Computed values

Task: estimate the MACE-MPA-0 (machine-learned potential) result for palladium(II) selenide (P4₂/m, #84).
Answer: Hill shear modulus 23.36 GPa, VRH-averaged elastic modulus E 64.31 GPa, elastic modulus C11 115.0 GPa, elastic modulus C12 70.69 GPa, elastic modulus C13 68.87 GPa and elastic modulus C33 138.3 GPa